[DFT-PBEsol] tetragonal Cu5CdSn2Te4Se4 (001) [P-42m]: surface energy = 0.41 J m-2